First-principles data

a free-standing (001) film of 6 cation layers cut from tetragonal (P42/nmc) ZrO2, indexed on a 3.6 × 3.6 × 5.2 Å cell, with 4 H2O taken up on each face per 26 Å² cell; r2SCAN on r2SCAN+rVV10 geometries (remark: not checked against measurements; it may have no barrier to the lower form; some molecules are loosely bound and turn easily; sensitive to the arrangement of H; only metastable); abs(E_vac(top face) − E_vac(bottom face)) 0.02 eV
unsupported 6-cation-layer HfO₂ (001) slab cleaved from the antipolar Pbca phase, indexed with a = 10.0 Å, b = 5.2 Å, c = 5.0 Å, coverage of 2 HF per 52 Å² on each surface; PBEsol on r2SCAN+rVV10 geometries (remark: not checked against measurements; sensitive to the arrangement of H); abs(E_vac(top face) − E_vac(bottom face)) 0.00 eV
slab model of the monoclinic Hf₀.₅Zr₀.₅O₂ (1̄11) surface (P21/c, free-standing, 5 cation layers), alternating planes of hafnium and zirconium, uptake of 1 HCl per 44 Å² cell on each face; PBEsol on r2SCAN+rVV10 geometries (remark: not checked against measurements; sensitive to the arrangement of H); abs(E_vac(top face) − E_vac(bottom face)) 0.03 eV